Calculations on the reaction C4H10O3P* + H2 → BuPO3H2 + H* at a full inhibitor layer of butylphosphonic acid (bound by BuPO3H2 → PC4H10O3* + ½ H2; 5.9 per nm²) on bare Mo(110) (1.54 nm² cell, gas at 10 Pa) with transition-state theory on rev-vdW-DF2//r²SCAN+rVV10 (remark: r2SCAN+rVV10 missed its lab check on layers' densities and losses; a higher saddle may lie on the way; a lower path may exist; other bonds change too; the loss may only thin the layer) yield a log10(r_net / s⁻¹) per site at 150 °C, competing reactions neglected of -10.9, a log10(r_net / s⁻¹) per site at 250 °C, competing reactions neglected of -8.2, a log10(r_net / s⁻¹) per site at 350 °C, competing reactions neglected of -6.4 and a log10(r_net / s⁻¹) per site at 450 °C, competing reactions neglected of -5.1.

Calculations on the reaction O-H* + Mo(NMe2)4 → O-Mo(NMe2)3* + HNMe2 (Mo(NMe2)4 = tetrakis(dimethylamido)molybdenum) at a full inhibitor layer of bis(dimethylamino)dimethylsilane (bound by SiMe2(NMe2)2 + H* → SiC4H12N* + C2H7N; 2.1 per nm²), less one molecule per cell, on amorphous SiO2 surface with an OH density of 4.1 nm⁻² (surface cell area 1.45 nm², p = 10 Pa) with transition-state theory on HSE06-D3(BJ)//r²SCAN+rVV10 (remark: not checked against measurements; one patch of a glass that a learned potential made; the reference layer relaxed to a lower form; the slab has a lower form; with estimated vibrations) yield a log10(r_net / s⁻¹) per site at 150 °C, competing reactions neglected of -0.7, a log10(r_net / s⁻¹) per site at 250 °C, competing reactions neglected of -1.3 and a log10(r_net / s⁻¹) per site at 350 °C, competing reactions neglected of -1.6.

With transition-state theory on HSE06-D3(BJ)//r²SCAN+rVV10, we obtain for the reaction N-H* + Mn(iPr-amd)2 → N-Mn(iPr-amd)* + HiPr-amd (Mn(iPr-amd)2 = bis(N,N'-diisopropylacetamidinato)manganese) on a-Si3N4 with an areal density of 4.3 per nm² for NH2 and 4.3 per nm² for NH (surface cell area 2.33 nm², p = 10 Pa) (remark: r2SCAN+rVV10 missed its lab check on sticking probabilities; a higher saddle may lie on the way; its edge-sharing tetrahedra may be unusually reactive; one patch of a glass that a learned potential made; the adsorbed molecule has a nearly broken bond; the slab has a lower form) a log10(r_net / s⁻¹) per site at 150 °C, competing reactions neglected of 3.8, a log10(r_net / s⁻¹) per site at 250 °C, competing reactions neglected of 3.6, a log10(r_net / s⁻¹) per site at 350 °C, competing reactions neglected of 3.5 and a log10(r_net / s⁻¹) per site at 450 °C, competing reactions neglected of 3.3.

Calculations on the reaction [C7H5O2]* + Hf(NMe2)4 → NMe2* + [C7H5O2]Hf(NMe2)3* (Hf(NMe2)4 = tetrakis(dimethylamido)hafnium) at a full inhibitor layer of benzoic acid (bound by PhCOOH + OH* → C7H5O2* + H2O; 5.0 per nm²) on amorphous HfO2 surface with an OH density of 6.7 nm⁻² (surface cell area 1.19 nm², p = 10 Pa) with transition-state theory on r²SCAN+rVV10 (remark: not checked against measurements; from a constrained structure, not a true saddle; one patch of a glass that a learned potential made; the final products' energy is unknown; with estimated vibrations) yield a log10(r_net / s⁻¹) per site at 150 °C, competing reactions neglected of -77.5, a log10(r_net / s⁻¹) per site at 250 °C, competing reactions neglected of -64.1 and a log10(r_net / s⁻¹) per site at 350 °C, competing reactions neglected of -55.1.

Calculations on the reaction HfCl4 → HfCl3* + Cl* at a full inhibitor layer of butanal (bound by butanal → C4H7O* + ½ H2; 5.6 per nm²), less one molecule per cell, on bare TiN(100) (1.78 nm² cell, gas at 10 Pa) with transition-state theory on optB88-vdW//r²SCAN+rVV10 (remark: not checked against measurements; from a constrained structure, not a true saddle; other bonds change too; the top may be a constrained point on the way into the layer; with estimated vibrations) yield a log10(r_net / s⁻¹) per site at 150 °C, competing reactions neglected of -2.4, a log10(r_net / s⁻¹) per site at 250 °C, competing reactions neglected of -2.0 and a log10(r_net / s⁻¹) per site at 350 °C, competing reactions neglected of -1.8.

Calculations on the reaction HfCp(NMe2)3 → C11H22HfN3* + H* (by C-H scission; HfCp(NMe2)3 = (cyclopentadienyl)tris(dimethylamido)hafnium) on bare WC(0001), W-terminated (surface cell area 0.88 nm², p = 10 Pa) with transition-state theory on rev-vdW-DF2//r²SCAN+rVV10 (remark: this method missed its lab check on sticking probabilities; crowded by its periodic images) yield a log10(r_net / s⁻¹) per site at 150 °C, competing reactions neglected of 4.1, a log10(r_net / s⁻¹) per site at 250 °C, competing reactions neglected of 4.1, a log10(r_net / s⁻¹) per site at 350 °C, competing reactions neglected of 4.0 and a log10(r_net / s⁻¹) per site at 450 °C, competing reactions neglected of 4.0.

With transition-state theory on r²SCAN+rVV10, we obtain for the reaction [C4H9S]* + ZrCp(NMe2)3 → NMe2* + [C4H9S]Zr(C5H5)(NMe2)2 (ZrCp(NMe2)3 = (cyclopentadienyl)tris(dimethylamido)zirconium) at a full inhibitor layer of butanethiol (bound by BuSH → C4H9S* + ½ H2; 6.1 per nm²) on bare W(110) (1.48 nm² cell, gas at 10 Pa) (remark: not checked against measurements; an inhibitor lifts off the surface, over an unknown barrier; from a constrained structure, not a true saddle; the final products' energy is unknown; with estimated vibrations) a log10(r_net / s⁻¹) per site at 150 °C, competing reactions neglected of -105.2, a log10(r_net / s⁻¹) per site at 250 °C, competing reactions neglected of -86.5 and a log10(r_net / s⁻¹) per site at 350 °C, competing reactions neglected of -73.7.

With transition-state theory on rev-vdW-DF2//r²SCAN+rVV10, we obtain for the reaction O-[C5H13O2Si]* + MoO2Cl2 → O-MoO2Cl* + [C5H13O2Si]Cl at a full inhibitor layer of trimethoxy(propyl)silane (bound by Si(nPr)(OMe)3 + H* → SiC5H13O2* + CH4O; 2.0 per nm²) on amorphous WO3 with 4.1 × 10¹⁴ OH/cm² (model of W native oxide) (surface cell area 1.46 nm², p = 10 Pa) (remark: not checked against measurements; an unconfirmed saddle; one patch of a glass that a learned potential made; the separated products may be too high; with estimated vibrations) a log10(r_net / s⁻¹) per site at 250 °C, competing reactions neglected of -12.6, a log10(r_net / s⁻¹) per site at 400 °C, competing reactions neglected of -10.0 and a log10(r_net / s⁻¹) per site at 550 °C, competing reactions neglected of -8.3.